Computed values

compound	case	functional	remark	O(film)–Zr(electrode) contacts per unit interface area [per nm²]	minimum distance between O in the film and Zr in the electrode [angstrom]	mean separation of film O and electrode Zr atoms in contact across the interface [angstrom]	Zr(film)–N(electrode) contacts per unit interface area [per nm²]	minimum distance between Zr in the film and N in the electrode [angstrom]	mean separation of film Zr and electrode N atoms in contact across the interface [angstrom]
shorted MFM stack of ZrN(110)/o-Hf0.5Zr0.5O2(001) (Pca21)/ZrN(110)	8 cation planes thick, ordered alloy, rock-salt ZrN strained to fit the film, abrupt single-domain model, polarization counted from cubic fluorite, at the interface that the polarization points toward	r2SCAN+rVV10	not checked against measurements; the electrode is strained by up to 6.4%; an electrode reconstructed; the film reconstructed here	15.1	2.13	2.20	7.6	2.15	2.25